First-principles data

Tl(0001) on Sr-ended SrHfO3(010) (orthorhombic perovskite structure)
functional: r²SCAN+rVV10 with HSE06 band edges
electron barrier: 2.73 eV

P2_1/m ZrSe3(001)/Fm-3m CeO2(110)
functional: r²SCAN+rVV10
work of separation: 0.443 J/m²
shortest distance across: 3.40 Å
interface dipole: -0.00621 eV

film of Ni(001) on Sc2O3(110)
functional: r²SCAN+rVV10
spacing: 1.96 Å

Pm-3n Nb3Au(110)/Ima2 Ca2Al2O5(010)
functional: r²SCAN+rVV10
remark: this method failed a lab check: work of separation
work of separation: 2.33 J/m²